Computed values

WC predicts that NaSrSb in F-43m, #216 has a calculated Eg of 1.4 eV.

DD-RSH-CAM predicts that Na2ZrO3 in C2/c, #15 (lattice parameters set to Na2TiO3 values) has a calculated Eg of 7.6 eV.

DFT-r2SCAN predicts that CrFe2GaC in P4/mmm, #123 has a lattice parameter a of 3.795 Å, a c-axis lattice parameter of 3.975 Å, a volumetric mass density of 7.118 g/cm³, an average nearest-neighbour interatomic distance of 2.073 Å and an average nearest-neighbor distance around Fe (CN = 2) of 1.898 Å.

rev-vdW-DF2 predicts that Nb2SeS3 in P-3m1, #164 (remark: doubtful: it includes the strain energy of another functional's geometry) has an alloy formation enthalpy from the P-3m1 parent compounds NbSe2 and NbS2 of -1.022 meV/atom.

DFT-HSE06 gives Co3N in P6322 (-0.75% biaxial strain in the (11-20) plane) a calculated Eg of 0.0 eV.

DFT-HSE06 gives Cu2ZnIn2Se2S3 in Cm, #8 a hole effective mass (harmonic mean over directions) of 0.386 m_0 and an alloy formation enthalpy from the Cm parent compounds Cu2ZnIn2S5 and Cu2ZnIn2Se5 of 4.376 meV/atom.

DFT-PBEsol predicts that SrAg2S2 in P-3m1, #164 has a hole effective mass (harmonic mean over directions) of 0.313 m_0, a Voigt–Reuss–Hill shear modulus of 26.55 GPa, an isotropic Young's modulus in the Voigt–Reuss–Hill (VRH) scheme of 70.23 GPa, a c11 of 108.6 GPa and a c12 of 47.61 GPa.

DFT-r2SCAN predicts that Sc3S4 in C2/m has a lattice parameter a of 12.21 Å, a unit cell dimension b of 3.679 Å, a c-axis lattice parameter of 6.403 Å, a volumetric mass density of 3.097 g/cm³, an average nearest-neighbour interatomic distance of 2.560 Å and a β angle of the conventional unit cell of 101.3 deg.